1. reduced-density amorphous InGaZnO4 (ρ = 5.53 g cm⁻³), O atom (bonded to 1 In and 2 Ga at 1.84 to 2.20 Å), defect-free, quenched sample 8: LAK on r2SCAN geometries (remark: such values missed their lab check; a learned potential made the glass) C_Q(¹⁷O) 5.36 MHz